Compound & Space group & System & Functional & Remark & Result \\
\hline
Cu$_{2}$InSc$_{2}$ & P4/mbm & (100) slab, 3.6 Å film & SCAN+rVV10 & - & density of states within about 0.2 eV of the Fermi level 1.033 states/eV per atom \\
Bi$_{2}$LaO$_{9}$Sc$_{3}$ & Cm & - & mBJ & doubtful & mean electron effective mass 1.47 electron masses \\
Au$_{2}$Cu$_{3}$ & R$\bar{3}$m & (0001) slab, 14.3 Å film & r²SCAN & - & work function 4.6 eV \\
Ba$_{2}$SiSnZn$_{2}$ & P$\bar{6}$m2 & (11$\bar{2}$0) slab, 6.7 Å film & HISS & doubtful: it includes the strain energy of another functional's geometry & surface energy 0.8 J/m² \\
La2Ir4CuGa3 & P-4m2 & neutral Ir vacancy (site 2 of 3), 30-atom cell & GGA-PBEsol & - & density of states within about 0.4 eV of the Fermi level 0.497 states/eV per atom \\
ZrCl2I2 & P2/c & - & r²SCAN+D3(BJ) & - & theoretical widest gap near the Fermi level 2.403 eV; theoretical gap between filled and empty levels 2.403 eV \\
GaAl7As8 & Amm2 & neutral As vacancy (site 3 of 5), 64-atom cell, from the pure elements & GGA-PBEsol & - & formation energy 4.0 eV \\
Au$_{3}$GaInSn & P2$_{1}$/m & neutral Sn vacancy, 24-atom cell, from the pure elements & PET-OMAD-S (machine-learned potential) & - & formation energy 1.1 eV \\
tetragonal O$_{3}$W & P4/nmm & Lu replacing W, 1 in 8 & r²SCAN & - & lattice constant a 5.364 Å; lattice constant c 4.058 Å; mean distance from the doped site to its 5 nearest neighbours 2.108 Å; change in volume per atom 4.694 % \\
CdHg4Te5 & Imm2 & (010) surface, 11.5 Å film & HSE & - & electron affinity 4.1 eV \\
ordered Cd$_{0.75}$Zn$_{0.25}$S & Pm & - & HSE & - & theoretical widest gap near the Fermi level 2.256 eV; theoretical gap between filled and empty levels 2.256 eV \\
AsIRa$_{2}$ & R$\bar{3}$m & - & OFR2 & doubtful & mean electron effective mass 0.49 electron masses \\